According to HSE06 + SOC, the In$_{0.25}$Ga$_{0.75}$As$_{0.1875}$Sb$_{0.8125}$/Ga$_{0.875}$In$_{0.125}$Sb heterojunction (substrate: GaSb(001)) has a conduction band offset (Ga0.875In0.125Sb relative to In0.25Ga0.75As0.1875Sb0.8125) of 0.208 eV, a valence band offset (In0.25Ga0.75As0.1875Sb0.8125 relative to Ga0.875In0.125Sb) of -0.0899 eV, a calculated bandgap of In$_{0.25}$Ga$_{0.75}$As$_{0.1875}$Sb$_{0.8125}$ of 0.335 eV and a calculated bandgap of Ga0.875In0.125Sb of 0.453 eV.
At the HSE06 + SOC level, the Ga$_{0.75}$In$_{0.25}$Sb/AlSb$_{0.75}$As$_{0.25}$ heterojunction (substrate: In$_{0.125}$Al$_{0.875}$Sb(001)) shows a conduction band offset (AlSb0.75As0.25 relative to Ga0.75In0.25Sb) of 0.428 eV, a valence band offset (Ga0.75In0.25Sb relative to AlSb0.75As0.25) of 0.468 eV, a calculated bandgap of Ga0.75In0.25Sb of 0.323 eV and a calculated bandgap of AlSb0.75As0.25 of 1.22 eV.
At the HSE06 + SOC level, the Ga0.1875Al0.8125P/AlP0.375As0.625 heterojunction (substrate: Ga0.1875Al0.8125P(001)) shows a conduction band offset (AlP0.375As0.625 relative to Ga0.1875Al0.8125P) of -0.0508 eV, a valence band offset (Ga0.1875Al0.8125P relative to AlP0.375As0.625) of -0.382 eV, a calculated bandgap of Ga0.1875Al0.8125P of 2.24 eV and a calculated bandgap of AlP0.375As0.625 of 1.81 eV.
According to HSE06 + SOC, the GaAs/AlP heterojunction (substrate: GaP$_{0.75}$Sb$_{0.25}$(001)) has a conduction band offset (AlP relative to GaAs) of -0.401 eV, a valence band offset (GaAs relative to AlP) of 1.02 eV, a calculated bandgap of GaAs of 1.36 eV and a calculated bandgap of AlP of 1.97 eV.